O-vacancy defect near the interface of an amorphous HfO₂ film on amorphous InGaZnO₄, 2.0 Å into the amorphous InGaZnO4 from interface 2, total charge +1, reaction: H in the O vacancy → the vacancy + H on a nearby anion; HSE06 + transition-state theory with a kT/h prefactor (remark: one path at one site in one model; not checked against measurements); log10 of the zero-point-corrected reverse rate per second (at 125 °C) -5.2; log10 of the zero-point-corrected reverse rate per second (at 400 °C) 2.4
an O vacancy near the interface of amorphous HfO2 on amorphous InGa3Zn2O8, 2.6 Å into the amorphous InGa3Zn2O8 from interface 2, total charge +1, reaction: H in the O vacancy → the vacancy + H on a nearby anion; HSE06 + transition-state theory with a kT/h prefactor (remark: one path at one site in one model; the products have a lower arrangement; not checked against measurements); log10 of the zero-point-corrected reverse rate per second (at 125 °C) 9.6; log10 of the zero-point-corrected reverse rate per second (at 400 °C) 11.2
an O vacancy near the interface of SiO2 on relaxed Si0.25Ge0.75(001), 0.1 Å into the Si0.25Ge0.75 from interface 1, total charge 0, reaction: Si-Si + H2 → Si-H + H-Si; HSE06 + transition-state theory with a kT/h prefactor (remark: one path at one site in one model; not checked against measurements); log10 of the zero-point-corrected reverse rate per second (at 125 °C) -7.7; log10 of the zero-point-corrected reverse rate per second (at 400 °C) 1.0
V_O near the interfaces of a Hf₀.₅Zr₀.₅O₂/SiO₂ bilayer on Si(001), 4.6 Å into the amorphous Hf0.5Zr0.5O2 from interface 2, the first interface of SiO2 with Hf0.5Zr0.5O2, total charge +1, reaction: H in the O vacancy → the vacancy + H on a nearby anion; HSE06 + transition-state theory with a kT/h prefactor (remark: one path at one site in one model; an end point may not be fully relaxed; more than one step, with one saddle converged; the end differs between HSE06 and r2SCAN; not checked against measurements); log10 of the zero-point-corrected reverse rate per second (at 125 °C) 7.2; log10 of the zero-point-corrected reverse rate per second (at 400 °C) 9.8